Simulation summary

Formula  Symmetry  Case  Functional  Remark  Result
SnNi2S4  Fd-3m, no. 227  -  LDA  -  calculated energy gap 0.00 eV
Zn5Pd4Zr  P4/mmm, no. 123  -  PBEsol  without LO-TO splitting  highest-frequency Γ mode without LO–TO splitting 213 cm^-1
AgIn4AlTe8  P-42m  Bi substituting for Te (next to 1 Ag and 2 In), 1 in 16  LDA  doubtful: it includes the strain energy of another functional's geometry  substitutional energy 0.93 eV
β-TiBa2O4  -  -  DD-RSH-CAM  -  calculated maximum gap around the Fermi energy 7.332 eV; calculated ε(lowest unoccupied) − ε(highest occupied) 7.332 eV